{"formula": "chalcopyrite MgSiP2", "sg": "I-42d", "case": "Ir substituting for Si, 1 in 10", "xc": "LDA", "remark": "doubtful: it includes the strain energy of another functional's geometry", "ΔE_sub [eV]": 1.77}
{"formula": "AlCr₂ScO₆", "sg": "R3", "case": "neutral scandium self-interstitial (Scᵢ), supercell of 40 atoms", "xc": "rev-vdW-DF2+U", "cell spin magnetic moment [Bohr magnetons]": 25, "highest spin magnetic moment among all atomic sites [Bohr magnetons]": 3.244}